Calculated properties

| compound | case | theory | remark | result |
|---|---|---|---|---|
| gas-phase ion-pair formation e⁻ + SnCl4(NMe3) → SnCl4⁻ + NMe3⁺ + e⁻ | - | r2SCAN-D4//ωB97X-D3(BJ) | not checked against measurements | thermochemical threshold energy at 0 K 5.68 eV |
| reaction CH4* → CH3* + H* on CsCl-type RuSi(110) | - | non-spin-polarized r2SCAN+rVV10//rev-vdW-DF2 in VASP | the same calculation in rev-vdW-DF2 missed its lab check; these minima needn't be the lowest | forward barrier from the local minimum just before the transition state 1.005 eV; reverse barrier from the local minimum just after the transition state 0.115 eV |
| H-terminated Si(100)-(2×1) with one H per dimer atom | reaction Si-H* + SiH4 → Si-SiH3* + H2 (ligand exchange on a hydrogen-ended surface), 1.18 nm² cell | r2SCAN+rVV10 | not checked against measurements | adsorption energy before reaction (negative if bound) -0.20 eV; reaction energy (from the separated reactants to the separated products) -0.17 eV; reaction energy (from the separated reactants to the adsorbed products, before desorption) -0.19 eV; desorption energy of the gaseous product 0.02 eV |
| amorphous InGaZnO4 with a low mass density of 4.75 g cm⁻³ | O atom (bonded to 2 In and 2 Zn; 2.77 Å from the defect) at an O vacancy holding two H (charge 0; as two H on metals; the missing O was bonded to 2 In, 1 Ga and 1 Zn; nearest metals Zn at 2.0 Å, Ga at 2.4 Å, In at 2.5 Å, In at 2.5 Å and Ga at 3.3 Å) | HSE06 on r2SCAN geometries | such values missed their lab check; a learned potential made the glass | quadrupole coupling C_Q of ¹⁷O -3.16 MHz |